formula & space group & system & functional & remark & result \\
\hline
amorphous InGaZnO4 of low density (5.24 g/cm³) & - & Zn atom (bonded to 4 O at 1.89 to 2.10 Å), defect-free, quenched sample 7 & LAK on r2SCAN geometries & such values missed their lab check; a learned potential made the glass & ⁶⁷Zn quadrupole coupling C_Q (eQV_zz/h) 26.2 MHz \\
Ca$_3$Au$_4$ & R-3 & r2SCAN structure & PBEsol + Boltzmann transport with a constant mean free path & the same calculation in r2SCAN missed its lab check & apparent carrier concentration from the magnitude of the mean Hall coefficient at 295 K 2.24 ×10²² cm⁻³; μ$_H$/λ at 295 K (mean free path λ in nm) 1.25 cm2/V·s \\
SiICH2CHCH2_ad → SiCH2CHCH2_ad + I_ad on IrSi (011) (Si-terminated, axes b < a < c) & - & - & RPBE//rev-vdW-DF2 & not checked against measurements & energy of reaction with all species adsorbed separately -0.35 eV \\
benzotriazole adsorbed on 4H-SiC(0001), with one OH on each top Si atom & - & coverage 1.02 per nm², intact & ωB97M-V//r2SCAN+rVV10 & not checked against measurements; an idealized termination & energy of adsorption, negative when adsorption is favorable -0.74 eV \\